PBEsol gives ZrCuSi2 in P4/nmm a density of states within about 0.4 eV of the Fermi level of 0.394 states/eV per atom. r2SCAN+rVV10 gives a Mo_Ta⁰ center (site 2 of 2) in Ta2TiMoS8 in Pmm2 (24 atoms per supercell) a density of states within about 0.4 eV of the Fermi level of 0.543 states/eV per atom. revTPSS predicts that CuZnS4 in P21/c has a density of states within about 0.4 eV of the Fermi level of 0.348 states/eV per atom. LAK predicts that a Fe_Co center in YCo2Ge2 in I4/mmm (site fraction 1/10) has a density of states within about 0.4 eV of the Fermi level of 0.452 states/eV per atom. PBEsol gives TiMoAl6 in C2/m a density of states within about 0.4 eV of the Fermi level of 0.310 states/eV per atom. GFN1-xTB (tight binding) predicts that TiW2ReS8 in Pmm2 (remark: doubtful: it relaxed to a cell whose proportions differ from the given one's by over 8%) has a density of states within about 0.4 eV of the Fermi level of 0.493 states/eV per atom. PBE gives a two-dimensional (2D) nanosheet of NbMoO4 (remark: doubtful) a density of states within about 0.4 eV of the Fermi level of 0.314 states/eV per atom. LDA gives Sb substituting for Si (site 5 of 5) in Si7C in Amm2 (1 in 28) (remark: doubtful) a density of states within about 0.4 eV of the Fermi level of 0.140 states/eV per atom. LDA+SOC gives Ni substituting for Pd in LiPdAl2 in Fm-3m (25% Ni) (remark: doubtful) a density of states within about 0.4 eV of the Fermi level of 0.221 states/eV per atom. PBE gives NiPtAs4 in P21/c a density of states within about 0.4 eV of the Fermi level of 0.195 states/eV per atom. GFN1-xTB (tight binding) predicts that a Cl_S center (site 1 of 3) in a sheet of NbMoS3Se (x_Cl = 16.7%) (remark: doubtful: the average over energy may be far from the value at the Fermi level itself, and can even change the other way) has a density of states within about 0.4 eV of the Fermi level of 0.406 states/eV per atom. PBE predicts that a Zn_Al center in ordered WAl0.5Ga0.5B in C2 (site fraction 1/5) has a density of states within about 0.4 eV of the Fermi level of 0.208 states/eV per atom. rev-vdW-DF2 predicts that TiMoTe4 in C2/m has a density of states within about 0.4 eV of the Fermi level of 0.735 states/eV per atom. WC gives a Zn_Al center (next to 2 Al and 1 In) in ordered LaAl1.5In0.5 in Pmm2 (x_Zn = 16.7%) a density of states within about 0.4 eV of the Fermi level of 0.623 states/eV per atom. r2SCAN+rVV10 predicts that a Ti_i⁰ center in Ti5Se4 in I4/m (27 atoms per supercell) has a density of states within about 0.4 eV of the Fermi level of 0.687 states/eV per atom. vdW-DF-cx predicts that a Ge_i⁰ center in ordered PdNiGe0.5Si1.5 in Pm (32 atoms per supercell) has a density of states within about 0.4 eV of the Fermi level of 0.338 states/eV per atom. SCAN gives a V_Mo⁰ center in Cr3Si-type Mo3Pt (32 atoms per supercell) a density of states within about 0.4 eV of the Fermi level of 0.935 states/eV per atom. r2SCAN gives a Sb_Sn center in SrSnP in P4/nmm (x_Sb = 12.5%) a density of states within about 0.4 eV of the Fermi level of 0.251 states/eV per atom. r2SCAN gives a Sn_Sb center (next to 1 B) in ordered In1.5Al0.5BSb3 in P2 (site fraction 1/12) a density of states within about 0.4 eV of the Fermi level of 0.155 states/eV per atom. r2SCAN+rVV10 predicts that Bi substituting for Sn (next to 3 Se and 3 Te) in Sn2S2SeTe in P3m1 (under -0.75% of biaxial strain in the (0001) plane (on the ordered crystal's own axes), 12.5% Bi) has a density of states within about 0.4 eV of the Fermi level of 0.271 states/eV per atom. r2SCAN predicts that WMo2 in P-3m1 has a density of states within about 0.4 eV of the Fermi level of 0.564 states/eV per atom. PBEsol gives a V_Si⁰ center in Pt2Si in Fmmm (+1.2% biaxial strain in the (110) plane, 24-atom supercell) a density of states within about 0.4 eV of the Fermi level of 0.315 states/eV per atom. r2SCAN gives TaMn2 Laves phase a density of states within about 0.4 eV of the Fermi level of 1.330 states/eV per atom. RPBE gives a Cr_V center in C15 ZrV2 in Fd-3m (site fraction 1/16) a density of states within about 0.4 eV of the Fermi level of 1.718 states/eV per atom. PBE+D3(BJ) gives a neutral As-on-Sn antisite in ZnSnAsSb in R3m (28-atom cell) a density of states within about 0.4 eV of the Fermi level of 0.133 states/eV per atom. optB88-vdW gives Cu substituting for Li in Li3Ag in P63/mmc (1 in 18) a density of states within about 0.4 eV of the Fermi level of 0.329 states/eV per atom. r2SCAN gives a Ru_Ta⁰ center in ordered TiTa0.5Nb0.5Ru2 in P4/mmm (32 atoms per supercell) a density of states within about 0.4 eV of the Fermi level of 0.704 states/eV per atom. PBEsol predicts that a V_Si⁰ center (site 2 of 4) in TiNbSi4 in Amm2 (30 atoms per supercell) has a density of states within about 0.4 eV of the Fermi level of 0.323 states/eV per atom. PBE predicts that a neutral Nb-on-Ta antisite (site 3 of 3) in Ta5NbN3 in Cm (27-atom cell) has a density of states within about 0.4 eV of the Fermi level of 0.381 states/eV per atom. SCAN gives Pb substituting for Pt in L10 PtPd in P4/mmm (under -0.5% of biaxial strain in the (001) plane, 25% Pb) (remark: doubtful) a density of states within about 0.4 eV of the Fermi level of 0.903 states/eV per atom. r2SCAN gives Pt3Ag2 in C2/m a density of states within about 0.4 eV of the Fermi level of 0.796 states/eV per atom. revTPSS gives a Ge_Si center in AlTaCSi in R3m (site fraction 1/7) a density of states within about 0.4 eV of the Fermi level of 0.281 states/eV per atom.